| Formula | Space group | System | Method | Remark | Result | experiment |
|---|---|---|---|---|---|---|
| NaTl-type LiZn | Fd-3m | Pb substituting for Zn, 1 in 16 | DFT-PBE | - | DOS near EF (about ±0.4 eV) 0.300 states/eV per atom | - |
| InCr3O4Cl4 | - | sheet | HSE03 | doubtful | CBM depth below vacuum 4.2 eV | - |
| NbW₃Te₈ (niobium tungsten telluride) | Pm | Nb-site In, 1 in 4 | MACE-MPA-0 (machine-learned potential) | doubtful: it includes the strain energy of another functional's geometry | substitution energy 2.2 eV | - |
| Ni2Ag3 | - | (100) film, about 8 Å thick, with Mg for the outermost Ag | DFT-PBE | - | E_vac − EF 3.4 eV | - |
| ordered AlP₀.₇₅As₀.₂₅ | R3m | P-site S (site 2 of 3), 1 in 12 | DFT (LDA) | doubtful | total spin magnetic moment of the cell 0.124 Bohr magnetons; max. atomic spin moment ms 0.004 Bohr magnetons | - |
| BiSb₅Se₉ | - | 2D sheet | DFT-PBEsol | - | ΔEf -0.3 eV/atom | - |
| lonsdaleite (C) | P6₃/mmc | (0001) surface, 18.7 Å film, hydrogen-capped | HSE06@PBE | - | calculated energy gap 2.9 eV | bulk C (diamond II, Fd-3m): band gap 5.47 eV |
| Co₃AlFe₂ intermetallic | P3̄m1 | - | DFT (LDA) | - | magnetic moment 1.6 μ_B/atom | - |
| CrF₂ (chromium fluoride) | P2₁/c | (010) surface, 11.6 Å film | SCAN | - | magnetic moment 1.3 μ_B/atom | - |
| RbAuI3 | C2/m | (100) surface, 17.6 Å film | DFT (r2SCAN) | - | CBM depth below vacuum 4.6 eV | - |
| CdO (cadmium oxide) | P4₂/mnm | neutral O interstitial, 32-atom cell, O-rich | r2SCAN+D3(BJ)-ATM | - | energy of formation 0.9 eV | - |
| Y₂ScSb₃ (yttrium scandium antimonide) | Immm | - | MACE-MPA-0 (machine-learned potential) | - | average volume per atom 29 Å3/atom | - |
| VFeB₂ (vanadium iron boride) | Amm2 | (010) surface, 9.0 Å film | SevenNet-0 (machine-learned potential) | - | surface energy γ 2.8 J/m² | - |
| VSSe | P63mc | sheet, 1 layer | DFT (LDA) | doubtful | E_vac − EF 6.0 eV | - |
| 4H-SiC (101̄0) surface | - | 8.0 Å film, hydrogen-capped | PBE+D3 | - | CBM depth below vacuum 2.3 eV | - |
| Sb₂SeTe₂ (010) surface | C2/m | 6.3 Å film | DFT-PBE | - | CBM depth below vacuum 4.1 eV | - |